HfSnO4 (space group No. 119) by r²SCAN → volume 13.9 Å3/atom
YMn2Ga2C (space group No. 123) by r²SCAN → principal EFG component V_zz at the Ga site 0.15 ×10²¹ V/m², electric field gradient asymmetry η at the gallium nucleus 0.00, magnitude of the Ga quadrupole coupling constant 0.600 MHz, highest nuclear quadrupole resonance frequency of gallium 0.300 MHz, principal EFG component V_zz at the C site 2.93 ×10²¹ V/m², electric field gradient asymmetry η at the carbon nucleus 0.00
RhPd4Pt5 (space group No. 123) by r²SCAN → free-carrier plasma energy without interband screening 6.62 eV, lowest unscreened intraband plasma energy over electric-field directions 5.79 eV, −Re(ε)/Im(ε) at a wavelength of 633 nm 1.1, solar absorptance of an opaque sample 21 %, fraction of daylight transmitted by a 10-nm-thick film 18 %, hyperbolic bandwidth 0.00 eV
MgAg2Au (space group No. 123) by r²SCAN → Bader volume averaged over Mg sites 6.0 Å3, Bader volume averaged over Ag sites 19.5 Å3, Bader volume averaged over Au sites 24.6 Å3